First-principles data

- Bi3 Se1 Te4 Y8 in R3̄m: r2SCAN+rVV10 mean Y Bader volume 17.2 Å3, mean Bi Bader volume 42.9 Å3, mean Te Bader volume 41.4 Å3, mean Se Bader volume 34.0 Å3
- intermetallic Mg₂RhBi₂ in I4₁/amd: r2SCAN+rVV10 mean Mg Bader volume 8.2 Å3, mean Rh Bader volume 28.2 Å3, mean Bi Bader volume 38.2 Å3
- FrNaHgF6 in P312: DFT-r2SCAN mean Fr Bader volume 42.3 Å3, mean Na Bader volume 8.4 Å3, mean Hg Bader volume 14.3 Å3, mean F Bader volume 18.0 Å3
- CsTl2NbBr8 in P2/m: r2SCAN+rVV10 mean Cs Bader volume 39.3 Å3, mean Tl Bader volume 32.0 Å3, mean Nb Bader volume 12.3 Å3, mean Br Bader volume 37.5 Å3
- Zr5FePt2 in Pbam: DFT-r2SCAN mean Zr Bader volume 15.5 Å3, mean Fe Bader volume 23.0 Å3, mean Pt Bader volume 28.8 Å3
- intermetallic La₂AlSn in P2₁/m: DFT-r2SCAN mean La Bader volume 27.6 Å3, mean Al Bader volume 29.1 Å3, mean Sn Bader volume 40.2 Å3
- strontium bismuth oxide (SrBiO₃) in R3̄: DFT-r2SCAN mean Sr Bader volume 17.6 Å3, mean Bi Bader volume 14.8 Å3, mean O Bader volume 15.3 Å3
- barium yttrium gold germanide (BaYAu₂Ge₂) in P3̄m1: DFT-r2SCAN mean Ba Bader volume 28.0 Å3, mean Y Bader volume 15.0 Å3, mean Au Bader volume 27.5 Å3, mean Ge Bader volume 24.0 Å3